First-principles data

InGa3O6 (Cm) by GLLB-SC => electron effective mass 0.27 electron masses
In4GaAlAs6 (P3m1) by DFT-PBEsol => formation energy -0.22 eV per atom